DFT results

At the DSH level, a Si<sub>C</sub> center (site 2 of 2) in C2 K1 Pd1 Rb1 [P3m1, #156] (1 in 12) shows a theoretical widest band gap in the vicinity of the Fermi level of 2.597 eV and a theoretical E<sub>LUMO</sub> − E<sub>HOMO</sub> of 2.597 eV.

According to HSE06+D3(BJ), Br2 I1 Sc1 [C2/m, #12] has a theoretical widest band gap in the vicinity of the Fermi level of 3.417 eV and a theoretical E<sub>LUMO</sub> − E<sub>HOMO</sub> of 3.417 eV.

According to PBEsol, an As<sub>Sb</sub> center in Au3 Lu3 Sb4 [I-43d, #220] (1 in 16) has a theoretical widest band gap in the vicinity of the Fermi level of 0.604 eV and a theoretical E<sub>LUMO</sub> − E<sub>HOMO</sub> of 0.604 eV.

At the PBEsol level, Br7 Cl1 Li4 Mn2 [Imm2, #44] (far pair) shows a theoretical widest band gap in the vicinity of the Fermi level of 1.480 eV and a theoretical E<sub>LUMO</sub> − E<sub>HOMO</sub> of 1.480 eV.

At the DD-RSH-CAM level, a neutral Pd<sub>Hg</sub> center in Cl8 Hg2 Pd1 Rb2 [C2/m, #12] (26-atom cell) shows a theoretical widest band gap in the vicinity of the Fermi level of 5.699 eV and a theoretical E<sub>LUMO</sub> − E<sub>HOMO</sub> of 5.699 eV.

According to HSE06, a Na<sub>Pt</sub> center in tetragonal PtS (1 in 16) has a theoretical widest band gap in the vicinity of the Fermi level of 1.294 eV and a theoretical E<sub>LUMO</sub> − E<sub>HOMO</sub> of 0.000 eV. In the lab, undoped PtS (P42/mmc) shows an optical gap of 0.8 eV (298 K).

According to HSE06, a Cd<sub>V</sub> center in Mg1 O5 V2 [Cmcm, #63] (25% Cd) (remark: doubtful) has a theoretical widest band gap in the vicinity of the Fermi level of 0.764 eV.

At the TM level, a neutral P<sub>S</sub> center in Ca1 P1 S3 [R-3, #148] (40-atom cell) shows a theoretical widest band gap in the vicinity of the Fermi level of 1.666 eV and a theoretical E<sub>LUMO</sub> − E<sub>HOMO</sub> of 0.537 eV.

According to RS-DDH, a neutral Al-on-In antisite in BeInAlSe4 [I-4] (56-atom cell) has a theoretical widest band gap in the vicinity of the Fermi level of 2.757 eV and a theoretical E<sub>LUMO</sub> − E<sub>HOMO</sub> of 2.757 eV.

According to HSE06, a neutral Vac<sub>Te</sub> center (next to 1 Mg and 3 Zn) in ordered Mg<sub>0.5</sub>Zn<sub>0.5</sub>Te [Pnma, #62] (32-atom cell) has a theoretical widest band gap in the vicinity of the Fermi level of 2.229 eV and a theoretical E<sub>LUMO</sub> − E<sub>HOMO</sub> of 2.229 eV.

According to r2SCANh, Mn1 Sn1 Sr1 [P4/nmm, #129] has a theoretical widest band gap in the vicinity of the Fermi level of 0.448 eV, a theoretical E<sub>LUMO</sub> − E<sub>HOMO</sub> of 0.448 eV and a largest local spin magnetic moment μ<sub>spin</sub> of 4.492 μ_B.

According to HSE06, a neutral H<sub>i</sub> center in Ca2 Cu1 F8 Sr1 [P-1, #2] (36-atom cell) (remark: doubtful) has a theoretical widest band gap in the vicinity of the Fermi level of 3.054 eV.